Simulation summary

fcc Cu Σ27 (1 -4 1)/(-11 -4 5) asymmetric grain boundary (θ = 35.4°) with interstitial C, site ranked 10 of 65 by stability with a machine-learned interatomic potential (1 = most stable), 1.23 solute atoms/nm²
functional: PBEsol
remark: not checked against measurements
E_seg relative to the most stable site in bulk Cu (negative if bound): -0.79 eV